First-principles data

PBE0-D3(BJ)//ωB97X-D3(BJ) gives the gas-phase dissociative electron attachment e⁻ + BMeI → BI + CH3⁻ (remark: not checked against measurements) a thermochemical threshold at 0 K of 3.32 eV.